Calculated properties

| crystal | symmetry | system | theory | remark | result |
|---|---|---|---|---|---|
| orthorhombic WMoC (tungsten molybdenum carbide) | Pna2$_1$, No. 33 | (010)-oriented surface, thickness t = 12.2 Å | MACE-MPA-0 (machine-learned potential) | - | surface formation energy 3.23 J m⁻² |
| Sc4In3N7 | C2/m | neutral In vacancy (site 2 of 2), 28-atom cell, from the pure elements | r²SCAN+rVV10 | doubtful: it includes the strain energy of another functional's geometry | E$_f$ 5.46 eV |
| hexagonal MoP | - | (11-20)-oriented surface, thickness t = 8.0 Å | LDA | - | mean density of states in a window of roughly ±0.2 eV centred on E$_F$ 0.928 states/eV per atom |
| HfSnO4 | P21/c | (001) surface, 10.7 Å film | r²SCAN | - | computed electronic band gap 3.03 eV |
| hexagonal intermetallic Pt$_2$Sn$_3$ | P6$_3$/mmc, No. 194 | - | GGA-PBEsol | doubtful | mean density of states in a window of roughly ±0.4 eV centred on E$_F$ 0.293 states/eV per atom |
| TaSn2S5Se | - | sheet | GGA-PBE | - | mean density of states in a window of roughly ±0.4 eV centred on E$_F$ 0.207 states/eV per atom |
| tetragonal SnPb$_4$S$_3$Te$_2$ | I4mm, No. 107 | (010)-oriented surface, thickness t = 12.5 Å | r²SCAN+rVV10 | doubtful: it includes the strain energy of another functional's geometry | surface formation energy 0.21 J m⁻² |
| orthorhombic intermetallic CoNiCu | Imm2, No. 44 | (110)-oriented surface, thickness t = 10.1 Å | GGA-PBEsol | - | magnetic moment per atom 0.77 Bohr magnetons per atom |
| SrCaTi2O6 | I-42m | (100) surface, 8.2 Å film | GGA-PBE | - | ionization potential 6.07 eV |
| Nb$_2$CP MAX phase | - | neutral missing phosphorus atom, 32-site supercell | optB88-vdW | - | mean density of states in a window of roughly ±0.4 eV centred on E$_F$ 0.384 states/eV per atom |
| trigonal ScInSe$_3$ (scandium indium selenide) | P3m1, No. 156 | - | PBE+D3(BJ) | - | bulk elastic modulus 37 GPa |
| hexagonal ordered Mo$_{0.5}$W$_{0.5}$N | P-6m2, No. 187 | (11-20)-oriented surface, thickness t = 7.1 Å | rev-vdW-DF2 | - | computed electronic band gap 0.00 eV |